Calculated properties

r2SCAN meta-GGA gives cubic MgUSr₂O₆ (space group Fm3̄m) (remark: without LO-TO splitting) an ω_max(Γ) of 805 1/cm. PET-OMat-S (machine-learned potential) predicts that Ru5Ir (space group Cmmm) (remark: without LO-TO splitting) has an ω_max(Γ) of 228 1/cm. HSE06 hybrid DFT predicts that V3Nb2Al (space group P4/mmm) (remark: without LO-TO splitting) has an ω_max(Γ) of 332 1/cm. MACE-MPA-0 (machine-learned potential) predicts that orthorhombic MgPbSe₂ (space group Pmc2₁) (remark: without LO-TO splitting) has an ω_max(Γ) of 263 1/cm. PET-OMat-S (machine-learned potential) gives MgGa6Al (space group P4/mmm) (remark: without LO-TO splitting) an ω_max(Γ) of 200 1/cm. PET-OMat-S (machine-learned potential) gives rhombohedral Cr₃Ti₂Zr₂N₇ (space group R3m) (remark: without LO-TO splitting) an ω_max(Γ) of 578 1/cm. PET-OMat-S (machine-learned potential) gives Sc4PtZnAlGa (space group R3m) (remark: without LO-TO splitting) an ω_max(Γ) of 291 1/cm. rVV10 predicts that monoclinic C₅H₄N₂O₂ (space group P2₁/m) (under an applied pressure of 2 GPa) (remark: without LO-TO splitting) has an ω_max(Γ) of 3215 1/cm. MACE-MPA-0 (machine-learned potential) predicts that Cs2KVI6 (space group Fm-3m) (remark: without LO-TO splitting) has an ω_max(Γ) of 182 1/cm. SevenNet-0 (machine-learned potential) predicts that orthorhombic Sn₃Cu₂AuPd₆ (space group Pmmm) ((010) in-plane biaxial strain of -2.25%) (remark: without LO-TO splitting) has an ω_max(Γ) of 176 1/cm. MACE-MPA-0 (machine-learned potential) gives Cu6SbVTe8 (space group P-4m2) (remark: without LO-TO splitting) an ω_max(Γ) of 252 1/cm. HSE06+D3(BJ) gives monoclinic C₁₀H₄Br₂N₄S₄ (space group P2₁/c) (remark: without LO-TO splitting) an ω_max(Γ) of 3248 1/cm.